| Formula | Symmetry | Case | Method | Remark | Substitution energy [eV] |
|---|---|---|---|---|---|
| Al3MnSc3Si2 | P31m, trigonal | Ge_Si defect, 1 in 6 | PET-OMat-S (machine-learned potential) | not the ground state | -0.1 |
| Hf2Mg2Ti | I4/mmm, tetragonal | Li_Mg defect, 1 in 10 | MACE-MPA-0 (machine-learned potential) | - | 0.1 |
| BH3Na | P-1, triclinic | K_Na defect, 1 in 12 | r²SCAN | - | -0.1 |
| chalcopyrite copper aluminum disulfide | - | Mo_Al defect, 1 in 8 | r²SCAN | - | 3.3 |
| Co4PtTi | F-43m, cubic | Rh_Co defect, 1 in 16 | r²SCAN | doubtful | 0.1 |
| C5Hf2Ti6 | Cm, monoclinic | Ta_Hf defect (4-fold site), 1 in 4 | vdW-DF3-opt2 | doubtful: it includes the strain energy of another functional's geometry | -0.1 |
| Mo2SSeTe2 | P1, triclinic | I_Se defect, 1 in 6 | HSE | doubtful: it includes the strain energy of another functional's geometry | 2.1 |
| silicon carbide | P3m1, trigonal | Ni_Si defect (site 5 of 5), 1 in 35 | HSE | doubtful: it includes the strain energy of another functional's geometry | 4.7 |
| Al4AsP2Sb | Amm2, orthorhombic | Te_As defect, 1 in 6 | optB88-vdW | doubtful: it includes the strain energy of another functional's geometry | 1.0 |
| MnAl12 | Im-3 | In substituting for Al, 1 in 24 | HSE | - | 0.7 |
| InNSm3 | Pm-3m, cubic | P_N defect, 1 in 8 | GGA-PBEsol | - | 1.5 |
| lead(IV) sulfide | Pa-3, cubic | Al_Pb defect, 1 in 16 | GGA-PBEsol | - | -0.5 |
| CsLiMnTe2 | I-4m2, tetragonal | Cr_Mn defect, 1 in 5 | PET-OMat-S (machine-learned potential) | not the ground state | 0.8 |
| AgPdY2 | Fm-3m, cubic | Au_Ag defect, 1 in 8 | HSE | - | -1.1 |
| D024 Pt3Ti | P63/mmc, hexagonal | Sn_Ti defect (site 2 of 2), 1 in 8 | SCAN+rVV10 | doubtful: it includes the strain energy of another functional's geometry | 2.8 |
| CrGa2Pt9 | P4/mmm, tetragonal | Si_Ga defect, 1 in 8 | GGA-PBEsol | - | 0.2 |
| Cd7Se2Te5 | R3m, rhombohedral | Au_Cd defect (site 4 of 7), 1 in 21 | MACE-MPA-0 (machine-learned potential) | - | 1.3 |
| Ca3OSi | Imma, orthorhombic | C_O defect, 1 in 6 | r2SCAN+D3(BJ)-ATM | - | 8.4 |
| PtAuAl4 | P4/mmm | Pb substituting for Al, 1 in 16 | HSE | doubtful: it includes the strain energy of another functional's geometry | 1.6 |
| AsPSiZn | I212121, orthorhombic | Te_P defect, 1 in 8 | r²SCAN | - | 1.8 |
| In4Pd5Pt4 | P-1, triclinic | Ga_In defect, 1 in 8 | r2SCAN+SOC | doubtful: it includes the strain energy of another functional's geometry | 0.0 |
| Mg2Rh6C | Fm-3m | B substituting for C, 1 in 4 | r²SCAN | - | -0.7 |
| B20 cobalt monosilicide | P213, cubic | Bi_Co defect, 1 in 16 | LAK | doubtful: it includes the strain energy of another functional's geometry | 8.6 |
| H3KO2 | P21/c, monoclinic | Ba_K defect, 1 in 8 | LDA | doubtful: it includes the strain energy of another functional's geometry | 0.9 |
| RuSeTe | P21/c, monoclinic | Bi_Te defect, 1 in 8 | LDA | doubtful: it includes the strain energy of another functional's geometry | 0.9 |
| RbBi2 | Fd-3m | Pb substituting for Bi, 1 in 16 | GGA-PBEsol | doubtful: the k-mesh, or the interpolation on it, may be too coarse | 0.5 |
| Au5La | P6/mmm, hexagonal | Sc_La defect, 1 in 6 | r2SCAN+SOC | doubtful: it includes the strain energy of another functional's geometry | 1.4 |
| Ru5Sc6Sn | C2/m, monoclinic | Lu_Sc defect (9-fold site), 1 in 12 | PET-MAD-S 1.6 (machine-learned potential) | - | 0.3 |
| MnRh2In | Fm-3m | Zn substituting for In, 1 in 8 | r2SCAN+rVV10 | not the ground state | 0.7 |
| theta-TaN | P-6m2 | Cd substituting for Ta, 1 in 18 | r²SCAN | - | 5.6 |
| pyrite-type lead dioxide | - | Mn_Pb defect, 1 in 8 | vdW-DF-cx | doubtful: it includes the strain energy of another functional's geometry | -1.9 |
| AlAs3Ga4P2 | Imm2, orthorhombic | Bi_As defect (site 2 of 3), 1 in 15 | PET-MAD-S 1.6+D3(BJ) (machine-learned potential) | - | 1.6 |